Calculated properties

At the DFT-HSE06 level, an oxygen divacancy ($\mathrm{V_{O}}$–$\mathrm{V_{O}}$) in o-HfO$_2$ in Pca2$_1$ (charge -1, spin 1/2, on the O site with 4 Hf at a mean 2.18 Å and the O site with 4 Hf at a mean 2.18 Å, about C1 symmetry, nucleus: Hf with 6 O at 2.03 to 2.20 Å, 3.32 Å from the atom with the most spin) (remark: this charge is never the stable one; the electron may be partly the host's own) shows a ∫(ρ↑ − ρ↓) dV over the atom's Voronoi cell of 0.041 electrons, a s-projected spin magnetization within the atom's PAW sphere of 0.001 electrons, a p-orbital spin population in the atom's PAW sphere of 0.001 electrons and a d-orbital spin population in the atom's PAW sphere of 0.027 electrons.

According to PBEsol ΔSCF on r2SCAN+rVV10 geometries, a Cl atom (bonded to Al, and to Ti of the surface) of intact adsorbed AlMe2Cl on pristine TiN (100) facet (coverage 0.86 × 10¹⁴ cm⁻²) (remark: its lab check passed, but had no case like this; the hole is probably overscreened in this small cell) has a Cl 2p3/2 core-level binding energy (CLBE, Fermi-level reference, aligned to one measured peak) of 199.88 eV.

According to r2SCAN with semicore states, an O atom (bonded to 4 In at 2.08 to 2.50 Å) in amorphous In-Zn oxide (In:Zn = 5:1) (defect-free, quenched sample 1) (remark: such values missed their lab check; a learned potential made the glass) has a C_Q(¹⁷O) of 2.87 MHz.

According to PBE0-D3(BJ)//ωB97X-D3(BJ), the gas-phase dissociation InMe2(SiH3) → InMe(SiH3) + CH3 (remark: not checked against measurements) has a bond dissociation energy D_0 of 2.56 eV.

At the HSE06 on r2SCAN geometries level, the 36 In atoms in amorphous In-Ga-Zn-O (In:Ga:Zn = 2:1:1) (non-defective cell, melt-quench realization 4) (remark: such values missed their lab check, which had only other elements; a learned potential made the glass) shows a site-averaged absolute value of C_Q for ¹¹⁵In (all In sites) of 220 MHz, a ¹¹⁵In QCC C_Q (mean magnitude over the 16 atoms with an oxygen coordination number of 5) of 256 MHz and a ¹¹⁵In QCC C_Q (mean magnitude over the 20 atoms with an oxygen coordination number of 6) of 192 MHz.

According to LC-ωPBE-D3(BJ)/SMD//B3LYP-D4, the aqueous reaction CH3COOH + Zn(OH)(OZn(OH)(H2O)2)(H2O)2 → Zn(OH)(OC(O)(CH3))(H2O)2 + Zn(OH)2(H2O)2 (1 molar in pure water, molecules treated as undissociated, explicit solvent omitted) (remark: checked against only a few measurements) has a reaction free energy at 25 °C of 15.2 kJ mol⁻¹.

At the r2SCAN+rVV10 level, H$_2$/Ge(100)-(2×1)-Cl (one Cl bonded to each dimer atom) (not dissociated, surface concentration 0.78E14 cm-2) shows a net atoms-in-molecules (Bader) charge on the adsorbate of 0.00 e and a vacuum energy level shift on adsorption of 0.00 eV.

According to r2SCAN+rVV10 with HSE06 band edges, Ti on Mo's site in 2H-MoSe2 in P63/mmc (remark: this method missed its lab check) has a lowest stable charge state q of -2 e.

According to DFT (LDA), AlN (wurtzite), Sb content 8.33% of cation sites (zero pressure, one Al$_{44}$Sb$_4$N$_{48}$ SQS) (remark: not checked against measurements) has an a-axis length of 3.126 Å and a c-axis length of 5.056 Å.

At the optB88-vdW//rev-vdW-DF2 level, the surface reaction NH$_3$(ads) → NH$_2$(ads) + H(ads) on Cp-covered Rh(111) (1.3 Cp nm⁻²) (1.57 nm² of surface per periodic cell) (remark: not checked against measurements) shows a surface reaction energy ΔE, each adsorbate in its own cell of 0.11 eV.

At the a collision-limit estimate on CCSD(T)//PBE0-D3(BJ) level, the gas-phase reaction MoOBr4 → MoBr4 + O (remark: not checked against measurements) shows an upper bound on log10(k∞/s⁻¹) at 200 °C of -32.2, an upper bound on log10(k∞/s⁻¹) at 300 °C of -23.7 and an upper bound on log10(k∞/s⁻¹) at 400 °C of -17.7.

At the DFT-PBEsol level, the band of the Si-O stretch of OH bonded to Si (mixed with the motion of the slab's own bonds; bend of OH bonded to Si; one mode per cell) at the reacting site after the step O-H* + Si2Cl6 → O-Si(SiCl3)Cl2* + HCl (SiCl3 = trichlorosilyl) on SiO$_2$ (amorphous, surface OH: 4.1 nm⁻²) (cell covering 1.5 square nanometres) (remark: one small patch, and a learned potential made the glass; the product may have lower forms) shows an avg. bond length (stretching bonds) of 1.638 Å.